| Crystal | Case | Method | Remark | Initial-state zinc 1s core-electron binding energy minus its mean value in the film without defects [eV] | Change in the atom's initial-state Zn 1s binding energy on introducing the defect [eV] |
|---|---|---|---|---|---|
| amorphous In-Zn oxide (In:Zn = 1:5) | Zn atom (bonded to 4 O; 3.87 Å from the defect) at interstitial H (charge -1; as a hydroxyl; nearest metals Zn at 2.5 Å, Zn at 2.5 Å, Zn at 2.6 Å, Zn at 2.7 Å and In at 2.9 Å) | r²SCAN | not checked against measurements; a learned potential made the glass; it may ionize in a larger cell; metals trap two of the electrons, and in HSE06 such forms are almost never as stable as charge +1; includes a lasting rearrangement of the glass; without the cell's charged background, about 0.2 eV higher per unit of positive charge; with the core hole its sign may differ | 0.13 | 0.02 |
| non-crystalline In-Zn oxide of metal composition In:Zn = 1:2 | Zn atom (bonded to 4 O; 3.53 Å from the defect) at interstitial H (charge -1; as H on metal; nearest metals Zn at 1.6 Å, In at 2.2 Å, Zn at 2.4 Å, Zn at 3.1 Å and In at 3.3 Å) | r²SCAN | not checked against measurements; a learned potential made the glass; usually not the lowest form at this charge; without the cell's charged background, about 0.2 eV higher per unit of positive charge; with the core hole its sign may differ | 0.00 | -0.15 |
| non-crystalline Ga-Zn oxide of metal composition Ga:Zn = 1:5 | Zn atom (with a share of the trapped electrons; neighbours O at 1.92 and 1.95 Å; nearest metal Zn at 2.48 Å; 1.55 Å from the defect) at an O vacancy (charge 0; the missing O was bonded to 4 Zn; nearest metals Zn at 1.5 Å, Zn at 1.5 Å, Zn at 1.9 Å, Zn at 2.4 Å and Zn at 3.4 Å) | r²SCAN | not checked against measurements; a learned potential made the glass; with the core hole its sign may differ | 1.24 | 0.58 |
| non-crystalline In-Zn oxide of metal composition In:Zn = 1:3 | Zn atom (bonded to 3 O; 1.15 Å from the defect) at an O vacancy (charge 0; the missing O was bonded to 4 Zn; nearest metals Zn at 1.2 Å, Zn at 1.5 Å, Zn at 2.6 Å, Zn at 3.0 Å and Zn at 3.0 Å) | r²SCAN | not checked against measurements; a learned potential made the glass; it may ionize in a larger cell; includes a lasting rearrangement of the glass; with the core hole its sign may differ | 0.77 | -0.05 |
| non-crystalline Ga-Zn oxide of metal composition Ga:Zn = 1:2 | Zn atom (bonded to 5 O; 3.94 Å from the defect) at an O vacancy (charge 0; the missing O was bonded to 1 Ga and 3 Zn; nearest metals Ga at 1.4 Å, Zn at 1.6 Å, Zn at 2.2 Å, Zn at 2.3 Å and Zn at 3.2 Å) | r²SCAN | not checked against measurements; a learned potential made the glass; with the core hole its sign may differ | -0.03 | -0.11 |
| a-In–Ga–Zn–O with cation ratio In:Ga:Zn = 2:1:1 | Zn atom (bonded to 4 O; 2.15 Å from the defect) at an O vacancy with one H 3.1 Å away (charge -1; as H on metal; the missing O was bonded to 1 Ga and 2 Zn; the metals nearest to the vacant site are Zn at 1.6 Å, Ga at 1.6 Å, Zn at 2.2 Å, Zn at 2.6 Å and In at 3.3 Å) | r²SCAN | not checked against measurements; a learned potential made the glass; the structure isn't a minimum in HSE06; it may ionize in a larger cell; metals trap two of the electrons, and in HSE06 such forms are almost never as stable as charge +1; without the cell's charged background, about 0.2 eV higher per unit of positive charge; with the core hole its sign may differ | -0.01 | -0.01 |
| non-crystalline Ga-Zn oxide of metal composition Ga:Zn = 2:1 | Zn atom (neighbours O at 1.93, 1.96 and 2.00 Å; H at 1.65 Å; nearest metal Ga at 2.81 Å; 1.65 Å from the defect) at interstitial H (charge -1; as H on metal; nearest metals Zn at 1.7 Å, Ga at 1.7 Å, Ga at 2.8 Å, Ga at 3.0 Å and Ga at 3.4 Å) | r²SCAN | not checked against measurements; a learned potential made the glass; usually not the lowest form at this charge; without the cell's charged background, about 0.2 eV higher per unit of positive charge; with the core hole its sign may differ | 1.05 | 0.60 |
| a-In–Ga–Zn–O with cation ratio In:Ga:Zn = 1:1:2 | Zn atom (bonded to 4 O; 2.57 Å from the defect) at interstitial H (charge -1; as H on metal; nearest metals Ga at 1.6 Å, In at 2.2 Å, Zn at 2.6 Å, Zn at 2.7 Å and Ga at 3.6 Å) | r²SCAN | not checked against measurements; a learned potential made the glass; usually not the lowest form at this charge; includes a lasting rearrangement of the glass; without the cell's charged background, about 0.2 eV higher per unit of positive charge; with the core hole its sign may differ | 0.01 | 0.18 |
| non-crystalline Ga-Zn oxide of metal composition Ga:Zn = 1:1 | Zn atom (bonded to 4 O; 3.24 Å from the defect) at an O vacancy with one H 2.2 Å away (charge -1; as H on metal; the missing O was bonded to 1 Ga and 3 Zn; the metals nearest to the vacant site are Ga at 1.5 Å, Zn at 1.7 Å, Zn at 1.8 Å, Zn at 2.0 Å and Ga at 3.3 Å) | r²SCAN | not checked against measurements; a learned potential made the glass; metals trap two of the electrons; without the cell's charged background, about 0.2 eV higher per unit of positive charge; with the core hole its sign may differ | 0.22 | 0.03 |
| a-In–Ga–Zn–O with cation ratio In:Ga:Zn = 1:1:4 | Zn atom (bonded to 4 O; 3.53 Å from the defect) at interstitial H (charge -1; as H on metal; nearest metals Zn at 1.9 Å, In at 1.9 Å, Zn at 2.2 Å, Zn at 2.5 Å and Zn at 3.2 Å) | r²SCAN | not checked against measurements; a learned potential made the glass; usually not the lowest form at this charge; includes a lasting rearrangement of the glass; without the cell's charged background, about 0.2 eV higher per unit of positive charge; with the core hole its sign may differ | 0.10 | -0.04 |
| amorphous InGaZnO4 with a low mass density of 5.24 g cm⁻³ | Zn atom (bonded to 4 O; 2.38 Å from the defect) at interstitial H (charge +1; as a hydroxyl; nearest metals Zn at 2.4 Å, Zn at 2.4 Å, Zn at 2.7 Å, In at 2.8 Å and Ga at 2.9 Å) | r²SCAN | not checked against measurements; a learned potential made the glass; includes a lasting rearrangement of the glass; without the cell's charged background, about 0.2 eV higher per unit of positive charge; with the core hole its sign may differ | -0.47 | -0.39 |
| amorphous In-Ga-Zn oxide (In:Ga:Zn = 1:3:6) | Zn atom (bonded to 4 O; 3.44 Å from the defect) at interstitial H (charge -1; as H on metal; nearest metals Zn at 1.7 Å, Zn at 1.9 Å, Zn at 2.0 Å, Zn at 3.1 Å and Zn at 3.4 Å) | r²SCAN | not checked against measurements; a learned potential made the glass; usually not the lowest form at this charge; includes a lasting rearrangement of the glass; without the cell's charged background, about 0.2 eV higher per unit of positive charge; with the core hole its sign may differ | -0.30 | -0.17 |